Computed values

## (011)-oriented triclinic Mn3Fe9Co surface (space group P1, triclinic)
r²SCAN results
surface energy: 2.48 J/m2

## (321)-oriented cubic AgTe3 surface (space group Im-3m, cubic)
r2SCAN+rVV10 results
surface energy: 0.43 J/m2

## (11-20)-oriented rhombohedral InB3O6 surface (space group R3, rhombohedral)
r²SCAN results
surface energy: 0.67 J/m2

## (110)-oriented Heusler LiRhGa2 surface
r²SCAN results
surface energy: 1.03 J/m2

## (02-21)-oriented rhombohedral V6Fe7 surface (space group R-3m, rhombohedral)
r²SCAN results
surface energy: 2.62 J/m2

## Ta3AsTe3 (space group P63/m), (21-30) surface
r²SCAN results
surface energy: 0.86 J/m2

## (210)-oriented orthorhombic Mg4(CN2)N2 surface (space group Pnma, orthorhombic)
r²SCAN results
surface energy: 1.05 J/m2

## (01-12)-oriented rhombohedral ZnGeF6 surface (space group R-3, rhombohedral)
r²SCAN results
surface energy: 0.41 J/m2

## (102)-oriented tetragonal Ba8Ta7ReO16N8 surface (space group P4mm, tetragonal)
r²SCAN results
surface energy: 1.34 J/m2

## (011)-oriented triclinic Ni7PdSi8 surface (space group P-1, triclinic), treated as non-magnetic
PBEsol results
surface energy: 1.96 J/m2

## (210)-oriented cubic CsSrH3 surface (space group Pm-3m, cubic)
r2SCAN+rVV10 results
surface energy: 0.48 J/m2

## Ba8Zn15BeO24 (space group Fmm2), (133) surface
r²SCAN results
surface energy: 0.94 J/m2

## La2Mo2O9 (space group P1), (011) surface
r²SCAN results
surface energy: 0.59 J/m2

## (13-4)-oriented triclinic ordered Mg0.125Cd0.875AlSbTe surface (space group P1, triclinic)
r²SCAN results
surface energy: 0.43 J/m2

## Fe4Ga (space group I4/m), (310) surface
r²SCAN results
surface energy: 2.04 J/m2

## (011)-oriented orthorhombic Sr3NiZn2 surface (space group Pnma, orthorhombic), treated as non-magnetic
r2SCAN+rVV10 results
surface energy: 0.72 J/m2

## (10-13)-oriented MgZn2-type KAu2 surface
r²SCAN results
surface energy: 0.46 J/m2

## (100)-oriented monoclinic NiP2 surface, treated as non-magnetic
r²SCAN results
surface energy: 0.94 J/m2

## (0001)-oriented α-Ge3N4 surface
r2SCAN+rVV10 results
surface energy: 2.30 J/m2

## (10-2)-oriented monoclinic Zr2V3Si4 surface (space group P2_1/c, monoclinic)
r²SCAN results
surface energy: 2.50 J/m2

## Cr5B6 (space group Cmmm), (131) surface
r²SCAN results
surface energy: 2.55 J/m2

## (001)-oriented monoclinic Ag2HgSiSe3S surface (space group Cm, monoclinic)
r2SCAN+rVV10 results
surface energy: 0.38 J/m2

## (301)-oriented monoclinic Zr5N2 surface (space group C2/c, monoclinic)
r2SCAN+rVV10 results
surface energy: 2.36 J/m2

## (210)-oriented orthorhombic NbVP surface (space group Pnma, orthorhombic)
r²SCAN results
surface energy: 1.95 J/m2